Calculated properties

Compound	Symmetry	Case	Functional	Remark	Result
La$_{2}$SnS$_{5}$	Pbam, no. 55	electrons as charge carriers	r²SCAN + SOC	The undoped crystal's own electrons and holes change the coefficient by 10 μV/K or more up to 10¹⁹ per cm³ at 600 K and up to 10¹⁹ at 900 K, and the second set's often at heavier doping and lower temperature too. Those values hang on the gap, and on giving electrons and holes the same relaxation time. r2SCAN usually makes a gap too narrow. HSE06 gives these bands a gap of 0.60 eV	S (900 K, doping 1e+18 cm⁻³) -80 μV/K; S (900 K, doping 1e+19 cm⁻³) -118 μV/K; S (900 K, doping 1e+20 cm⁻³) -119 μV/K
BaSn$_{2}$IF$_{5}$	Pmma, no. 51	holes	r²SCAN + SOC	-	S (900 K, doping 1e+18 cm⁻³) 642 μV/K; S (900 K, doping 1e+19 cm⁻³) 444 μV/K; S (900 K, doping 1e+20 cm⁻³) 248 μV/K; S (900 K, doping 1e+21 cm⁻³) 90 μV/K